FrBe2BO3F2 [R32] was studied in M06-SX, where its atomic volume equals 13.9 Å³/atom.
ordered Fr$_3$SeI$_{0.5}$Br$_{0.5}$ [P$\bar{6}$m2] (biaxially strained by +2% in the (0001) plane) was studied in DFT-r2SCAN, where its strain energy per atom equals 1.944 meV per atom and its avg. in-plane stress (+ = tension) equals 0.251 GPa.
ScY$_3$S$_8$ [P1] was studied in DFT-HSE06 (remark: doubtful: it includes the strain energy of another functional's geometry), where its formation energy referenced to the C2/m phases of YS$_2$ and ScS$_2$ equals 10.25 meV per atom.
ordered Mg$_{1.5}$Zn$_{0.5}$GeO$_4$ [P$\bar{3}$m1] was studied in DFT-PBEsol, where its electron effective mass m* equals 0.32 m₀.